DFT results

Task: estimate the r2SCAN result for KMgCl3·6H2O (C2/c).
Answer: O–H nearest-neighbor distance 0.97 angstrom, Mg–O nearest-neighbor distance 2.05 angstrom, H–Cl nearest-neighbor distance 2.16 angstrom and K–Cl nearest-neighbor distance 3.25 angstrom